DFT results

MACE-MPA-0 (machine-learned potential) run on Al₅P₂As₃ [I-4m2] finished: lowest q = 0 optical phonon frequency ν_opt (minus sign if imaginary) = 80.65 cm-1
N12 run on LaPtPb₃ [I4mm] finished: volume per atom = 28.3 Å3/atom